Computed values

[DFT-PBEsol] Co4PtNi [P6/mmm]: elastic constant C13 = 136.3 GPa, elastic constant C33 = 439.3 GPa, elastic constant C44 = 44.16 GPa, highest spin moment of any atom = 1.783 μ_B, Poisson's ratio (Voigt–Reuss–Hill average) = 0.338, polycrystalline longitudinal sound velocity = 5.470 km/s
[TPSS] monoclinic RhAsP [P2_1/c, monoclinic]: threshold energy for strong absorption (10 per micrometer) = 1.123 eV, reflectance R at λ = 589 nm = 48.97 %, real part of the complex refractive index at 589 nm = 5.084, k (589 nm) = 1.685, real part of the complex refractive index at 193 nm = 1.594, k (193 nm) = 2.370
[DFT-r2SCAN] Ti6N5 [C2/m], neutral N vacancy (site 1 of 3), 33-atom cell: average outward relaxation of the first-neighbor shell around the defect = 0.044 Å, greatest distance moved by any host atom = 0.063 Å
[PBEsol+DMFT] orthorhombic magnesium manganese nitride Mg3MnN3 [Cmcm, orthorhombic], neutral Mn vacancy (VMn), cell size N_atoms = 28: highest long-lived on-site d-electron moment in the paramagnetic (PM) phase = 1.634 μ_B, maximum instantaneous local moment of a d shell = 2.244 μ_B
[DFT-PBEsol] D022 Pt3V, (100)-oriented surface, 5.8-Å-thick slab: mean nearest-neighbor separation = 2.665 Å, height difference between the highest and lowest nuclei in the film = 3.806 Å, minimum nearest-neighbour distance = 2.638 Å
[MS-PBEl] trigonal Mg6PtAg2 intermetallic [P-3m1, trigonal], (10-10)-oriented surface, 16.2-Å-thick slab (remark: doubtful: the cells may differ in a second way, such as a distortion that only some of them made, so their differences needn't come from the stated change): E_vac − EF = 3.58 eV
[DFT-PBEsol] Zr2PdH2 [I4/mmm], (100) surface, 7.9 Å film: density of states within about 0.2 eV of the Fermi energy = 0.832 states/eV per atom
[DFT-PBEsol] orthorhombic Sr2AgGa intermetallic [Amm2, orthorhombic], Ba-for-Sr substitution (BaSr) (next to 4 Ag and 3 Ga), 1 in every 12 substituted: density of states within about 0.4 eV of the Fermi energy = 0.804 states/eV per atom
[GAM] WRh2Co intermetallic, thin film exposing the (100) face, thickness ≈ 8 Å, indexed as {0001} in the underlying hexagonal cell (remark: doubtful): E_vac − EF = 4.95 eV
[DFT-r2SCAN] orthorhombic hafnium zirconium titanium oxide HfZr2TiO8 [Imm2, orthorhombic], (100)-oriented surface, 10.1-Å-thick slab (remark: doubtful: a label or description may not fit the structure that was computed): E_vac − E_VBM = 7.11 eV
[DFT-HSE06] tetragonal manganese phosphide Mn3P [I-4, tetragonal]: density of states within about 0.4 eV of the Fermi energy = 0.341 states/eV per atom, spin polarisation near the Fermi level = -6.88 %, highest spin moment of any atom = 3.284 μ_B
[DFT (LDA)] triclinic CdRbGeAs2 [P-1, triclinic], (001)-oriented surface, 12.2-Å-thick slab (remark: doubtful: it includes the strain energy of another functional's geometry): surface formation energy = 0.68 J m⁻²
[r²SCAN+D3(BJ)] monoclinic tungsten molybdenum sulfide W3MoS8 [Pm, monoclinic], two-dimensional structure, 1 layer thick: mean nearest-neighbor separation = 2.404 Å, thickness t measured between outermost atomic centres = 3.123 Å, unit cell dimension a = 3.172 Å, b lattice parameter = 10.99 Å
[MS1] hexagonal LaH3O3 [P6_3/m, hexagonal], (0001)-oriented surface, 7.6-Å-thick slab: E_vac − E_VBM = 5.65 eV
[optB88-vdW] trigonal Pd3HfTe7Se [P3m1, trigonal], Br-for-Te substitution (BrTe) (site 2 of 7), 1 in every 21 substituted (remark: doubtful: it includes the strain energy of another functional's geometry): substitutional energy = -0.97 eV
[DFT-r2SCAN] orthorhombic cobalt nickel germanide CoNiGe [Pmc2_1, orthorhombic], (110)-oriented surface, 10.0-Å-thick slab: density of states within about 0.2 eV of the Fermi energy = 0.548 states/eV per atom, spin polarisation near the Fermi level = -28.97 %, highest spin moment of any atom = 1.840 μ_B
[WC] monoclinic Cd4Mg2Se3Te3 [Cm, monoclinic], neutral Cd vacancy (VCd) (site 1 of 4), 36-atom simulation cell, with respect to the elemental phases (remark: doubtful: it includes the strain energy of another functional's geometry): formation enthalpy = 2.85 eV
[DFT (LDA)] calcite-type FeBO3 [R-3c, rhombohedral], neutral B antisite on the Fe site (BFe), 40-atom simulation cell, with respect to the elemental phases (remark: doubtful: it includes the strain energy of another functional's geometry): formation enthalpy = -0.01 eV
[DFT-PBEsol] Co2WSi2 [I4/mmm], Ti substituting for W, 1 in 5 (remark: doubtful: the average over energy may be far from the value at the Fermi level itself, and can even change the other way): density of states within about 0.4 eV of the Fermi energy = 0.650 states/eV per atom
[HSE03] A15 RhCr3: density of states within about 0.4 eV of the Fermi energy = 1.083 states/eV per atom
[HSE12s] CaNb2Ru3 [P4/mmm], Au substituting for Ru (14-fold site), 1 in 12: density of states within about 0.4 eV of the Fermi energy = 0.358 states/eV per atom
[DFT-PBEsol] rhombohedral HgCd4STe4 [R3m, rhombohedral]: lowest ω_opt(Γ) (< 0 if imaginary) = 18.57 cm^-1
[DFT-r2SCAN] rhombohedral hafnium zirconium titanium nitride Hf2ZrTi5N8 [R3m, rhombohedral], W-for-Ti substitution (WTi) (site 5 of 5), 20% W doping: unit cell dimension a = 3.084 Å, unit cell dimension c = 60.64 Å, ⟨dNN⟩ (dopant site, 6-fold coordination) = 2.182 Å, change in cell volume per atom = 0.494 %
[EV93] trigonal SnSi3O8 [P3m1, trigonal]: average electronic part of the relative permittivity = 2.116, long-wavelength index of refraction (isotropic average) = 1.455, optical anisotropy Δn (ne − no) = 0.026
[DFT-r2SCAN] monoclinic Bi3SbTe6 [P2_1/m, monoclinic], Sn-for-Bi substitution (SnBi) (site 2 of 3), 1 in every 12 substituted: substitutional energy = 0.35 eV
[PET-MAD-S 1.6 (machine-learned potential)] trigonal TaNbW4 intermetallic [P-3m1, trigonal]: heat of formation = -0.06 eV atom⁻¹
[DFT-r2SCAN] L12 PdCu3 [Pm-3m], Au substituting for Cu, 3.7% Au: density of states within about 0.4 eV of the Fermi energy = 0.339 states/eV per atom
[DFT-HSE06] sodium tin bromide NaSnBr3, Cl-for-Br substitution (ClBr) (next to 3 Na and 3 Sn) in a sheet, 1 in every 12 substituted: substitutional energy = -0.23 eV
[mBJ] monoclinic GaB4As5 [Cm, monoclinic], Zn-for-Ga substitution (ZnGa), 1 in every 5 substituted (remark: doubtful: the moment doesn't fit the electron count, so bands are partly filled on this k-mesh): net μ_spin per cell = 0.667 μ_B, highest spin moment of any atom = 0.108 μ_B
[DFT-r2SCAN] TiNbMo14 [Cmmm], neutral Nb-on-Mo antisite (site 3 of 6), 32-atom cell: density of states within about 0.4 eV of the Fermi energy = 0.525 states/eV per atom
[DFT-r2SCAN] rhombohedral Mg4PdAg2Sn intermetallic [R-3m, rhombohedral], neutral Ag vacancy (VAg), cell size N_atoms = 32: average outward relaxation of the first-neighbor shell around the defect = -0.027 Å, greatest distance moved by any host atom = 0.182 Å
[vdW-DF3-opt1] Zr4Ru7Ge6 [Im-3m], neutral Ru vacancy (12-fold site), 34-atom cell: density of states within about 0.4 eV of the Fermi energy = 0.594 states/eV per atom